Simulation summary

[r2SCAN with spin–orbit coupling] Cu2HgGeSeS3 in Cm (remark: The undoped crystal's own electrons and holes change the coefficient by 10 μV/K or more up to 10¹⁸ per cm³ at 300 K, up to 10¹⁹ at 600 K and up to 10²⁰ at 900 K, and the second set's often at heavier doping and lower temperature too. Those values, of which some even have their sign reversed, hang on the gap, and on giving electrons and holes the same relaxation time. r2SCAN usually makes a gap too narrow. HSE06 gives these bands a gap of 0.95 eV): undoped Seebeck coefficient with scattering by density of states (300 K) = -325 μV/K, undoped Seebeck coefficient with scattering by density of states (600 K) = -148 μV/K, undoped Seebeck coefficient with scattering by density of states (900 K) = -98 μV/K
[r2SCAN with spin–orbit coupling] chalcopyrite BeSnAs2 in I-42d (remark: The undoped crystal's own electrons and holes change the coefficient by 10 μV/K or more up to 10¹⁸ per cm³ at 900 K, and the second set's often at heavier doping and lower temperature too. Those values hang on the gap, and on giving electrons and holes the same relaxation time. r2SCAN usually makes a gap too narrow. HSE06 gives these bands a gap of 1.22 eV): undoped Seebeck coefficient with scattering by density of states (600 K) = 170 μV/K, undoped Seebeck coefficient with scattering by density of states (900 K) = 101 μV/K